We ran r2SCAN on rhombohedral EuCmO4 (space group R-3m) and found that its site moments (Eu) is 5.93 μB and its site moments (Cm) is 5.55 μB.